1. amorphous SiO2 with 4.1 OH per nm², band of the symmetric Si-O stretch of OH bonded to Si (one mode per cell) at the reacting site after the step O-H* + SiMe3Cl → O-SiMe3* + HCl, 1.5 nm² cell: rev-vdW-DF2 (remark: not checked against measurements; one small patch, and a learned potential made the glass; the product may have lower forms) IR band intensity per simulation cell (electric field along the surface normal) 90 km/mol